{"formula": "orthorhombic TiAuZnGa", "sg": "No. 47", "case": "Mg-on-Zn substitution, 1 in 8", "xc": "r2SCAN+SOC", "DOS within ~0.4 eV of EF [states/eV per atom]": 0.559}
{"formula": "ScAg2Sb", "sg": "P4/mmm", "case": "Ta substituting for Sc, 1 in 8", "xc": "HSEsol", "DOS within ~0.4 eV of EF [states/eV per atom]": 0.255}
{"formula": "tetragonal Sc2Ga2Al", "sg": "No. 127", "case": "neutral Al-on-Sc antisite defect, 30-atom cell", "xc": "HISS", "DOS within ~0.4 eV of EF [states/eV per atom]": 0.348}
{"formula": "Mn6IrCo", "sg": "P-6m2", "xc": "HSE06", "DOS within ~0.4 eV of EF [states/eV per atom]": 0.742}
{"formula": "cubic BaAu4Bi", "sg": "No. 216", "case": "Sr-on-Ba substitution, 25% Sr", "xc": "LDA", "DOS within ~0.4 eV of EF [states/eV per atom]": 0.345}
{"formula": "tetragonal Mg3IrAu2", "sg": "No. 123", "case": "In-on-Mg substitution (next to 4 Au, 4 Ir and 6 Mg), 1 in 12", "xc": "PBEsol", "remark": "doubtful: the k-mesh, or the interpolation on it, may be too coarse", "DOS within ~0.4 eV of EF [states/eV per atom]": 0.278}
{"formula": "monoclinic Ti8N3O2", "sg": "No. 12", "xc": "LDA", "DOS within ~0.4 eV of EF [states/eV per atom]": 0.651}
{"formula": "TiP-type zirconium monophosphide", "case": "Sb-on-P substitution (site 1 of 2), 1 in 16", "xc": "PBEsol", "DOS within ~0.4 eV of EF [states/eV per atom]": 0.327}